DFT results

monoclinic Sr<sub>2</sub>GeO<sub>4</sub> (strontium orthogermanate) [P2<sub>1</sub>/m, No. 11], at 4 GPa
functional: MACE-MPA-0 (machine-learned potential)
volume: 15.4 A^3/atom

rhombohedral CaSc<sub>2</sub>B<sub>2</sub>O<sub>7</sub> [R32, No. 155], at 2 GPa
functional: HISS
calculated energy gap: 6.97 eV

CaInAlCl6 [P312]
functional: GGA-PBEsol
C<sub>44</sub>: 7.88 GPa
highest zone-center phonon frequency of the computed cell: 341.0 1/cm
Poisson's ratio (Hill): 0.345
aggregate compressional wave velocity V<sub>P</sub>: 3.351 km/s
shear sound speed (polycrystalline): 1.629 km/s
Debye characteristic temperature from elastic data: 178.7 K

orthorhombic LaPrSc₂Pt₄Zn₂ [C222]
functional: PBEsol+SOC
electronic density of states near the Fermi level (within about 0.4 eV): 1.161 states/eV per atom
highest spin magnetic moment among all atomic sites: 1.978 μB
maximum absolute m<sub>orb</sub> over all atomic sites: 1.622 μB
excess enthalpy over a mechanical mixture of I-4m2 LaScPt<sub>2</sub>Zn and I-4m2 PrScPt<sub>2</sub>Zn: -0.375 meV/atom

tetragonal Sr<sub>2</sub>HgO<sub>3</sub> [I4/mmm, No. 139]
functional: SevenNet-l3i5+D3(BJ) (machine-learned potential)
isotropic shear modulus μ (Hill approximation): 46.83 GPa
Hill-averaged Young's modulus: 119.5 GPa
C<sub>11</sub>: 140.2 GPa
C<sub>12</sub>: 60.67 GPa
C<sub>13</sub>: 53.97 GPa
C<sub>33</sub>: 186.9 GPa

hexagonal HfO (hafnium monoxide) [P-62m, No. 189]
functional: LAK
volume: 12.7 A^3/atom

trigonal ZrNbMo [P3m1, No. 156]
functional: HSE06
remark: without LO-TO splitting
highest optical phonon frequency at Γ: 219 1/cm

tetragonal ZrAgAl<sub>2</sub> [P4/mmm, No. 123]
functional: GGA-PBEsol
formation energy: -0.41 eV per atom